{"compound": "LiB", "space_group": "P63/mmc", "system": "r2SCAN-relaxed structure", "method": "DFT (r2SCAN)", "remark": "the lattice has imaginary phonons at 295 K in one or more functionals", "ballistic conductance per area (across the (0001) plane) [×10¹⁵ S/m²]": 0.759, "ballistic conductance per area (across the (10-10) plane) [×10¹⁵ S/m²]": 0.205, "ballistic conductance per area (across the (11-20) plane) [×10¹⁵ S/m²]": 0.209, "ballistic conductance per area (across the (10-11) plane) [×10¹⁵ S/m²]": 0.573}
{"compound": "Rh2Si", "space_group": "Pnma", "method": "RPBE", "remark": "not checked against measurements", "ballistic conductance per area (across the (111) plane) [×10¹⁵ S/m²]": 0.511, "ballistic conductance per area (mean over all planes) [×10¹⁵ S/m²]": 0.535}
{"compound": "TaIrTe4", "space_group": "Pmn21", "system": "r2SCAN structure, axes a < b < c", "method": "hybrid DFT (HSE06)", "remark": "without dispersion, so weakly bound layers or chains may lie too far apart; its Fermi surface is small, so slight doping could change this greatly; this method found a gap on its coarse mesh, which may be false", "ballistic conductance per area (across the (001) plane) [×10¹⁵ S/m²]": 0.00653, "ballistic conductance per area (across the (100) plane) [×10¹⁵ S/m²]": 0.0622, "ballistic conductance per area (across the (010) plane) [×10¹⁵ S/m²]": 0.00450, "ballistic conductance per area (across the (110) plane) [×10¹⁵ S/m²]": 0.0595, "ballistic conductance per area (across the (101) plane) [×10¹⁵ S/m²]": 0.0600, "ballistic conductance per area (across the (011) plane) [×10¹⁵ S/m²]": 0.00578}
{"compound": "Cu2SrSi2", "space_group": "I4/mmm", "method": "RPBE", "remark": "not checked against measurements", "ballistic conductance per area (across the (001) plane) [×10¹⁵ S/m²]": 0.659, "ballistic conductance per area (across the (100) plane) [×10¹⁵ S/m²]": 0.541, "ballistic conductance per area (across the (110) plane) [×10¹⁵ S/m²]": 0.528, "ballistic conductance per area (across the (101) plane) [×10¹⁵ S/m²]": 0.563, "ballistic conductance per area (across the (111) plane) [×10¹⁵ S/m²]": 0.540, "ballistic conductance per area (mean over all planes) [×10¹⁵ S/m²]": 0.580}
{"compound": "PtCaGe2", "space_group": "Immm", "system": "r2SCAN-relaxed structure, a < b < c", "method": "r²SCAN + spin-orbit coupling", "ballistic conductance per area (across the (111) plane) [×10¹⁵ S/m²]": 0.389}
{"compound": "NiPdTe", "space_group": "Pnma", "system": "r2SCAN structure, axes b < c < a", "method": "DFT (PBEsol)", "ballistic conductance per area (across the (111) plane) [×10¹⁵ S/m²]": 0.500}
{"compound": "B2 RhTi", "method": "hybrid DFT (HSE06)", "remark": "not checked against measurements; the lattice has imaginary phonons at 295 K in one or more functionals; this method has a lower state, which isn't used", "ballistic conductance per area (across the (001) plane) [×10¹⁵ S/m²]": 1.31, "ballistic conductance per area (across the (110) plane) [×10¹⁵ S/m²]": 1.34, "ballistic conductance per area (across the (111) plane) [×10¹⁵ S/m²]": 1.36, "ballistic conductance per area (mean over all planes) [×10¹⁵ S/m²]": 1.34}
{"compound": "NbRhSi", "space_group": "Pnma", "system": "r2SCAN structure, axes b < a < c", "method": "DFT (PBEsol)", "ballistic conductance per area (across the (111) plane) [×10¹⁵ S/m²]": 0.170}